PET-OMAD-S (machine-learned potential) run on InGa2N3 in Cm finished: energy of formation = -0.38 eV/atom
DFT (PBEsol) run on HfGe2Si3N8 in C2, neutral germanium vacancy (VGe), 28-atom cell, from the pure elements finished: defect formation energy = 5.21 eV